Computed values

At the DFT (PBEsol) level, Ga2Ag3 (No. 12) shows an average volume per atom of 17.5 Å³ per atom.
According to TM, Au3Ni4 (C2/m) (spins ferromagnetic) has a near-Fermi-level density of states (DOS, window half-width ≈ 0.4 eV) of 1.175 states/eV per atom, a spin polarisation near the Fermi level of -59.16 % and a maximum local spin moment of 0.582 Bohr magnetons.
At the DFT (PBEsol) level, RuW6Ta (No. 123) shows a near-Fermi-level density of states (DOS, window half-width ≈ 0.2 eV) of 0.704 states/eV per atom, a modulus of rigidity (Hill average) of 129.3 GPa, a Hill Young's modulus EH of 340.1 GPa, a stiffness matrix element C11 of 481.7 GPa, a stiffness matrix element C12 of 218.2 GPa and a stiffness matrix element C13 of 222.0 GPa.
At the DFT (PBEsol) level, V5Ge3 (No. 193) (+1.5% biaxial strain in the (0001) plane) shows a near-Fermi-level density of states (DOS, window half-width ≈ 0.4 eV) of 1.011 states/eV per atom, a spin polarisation near the Fermi level of 1.75 %, a maximum local spin moment of 0.234 Bohr magnetons, a strain energy per atom of 8.222 meV atom⁻¹ and a mean biaxial stress (tension positive) of 6.166 GPa.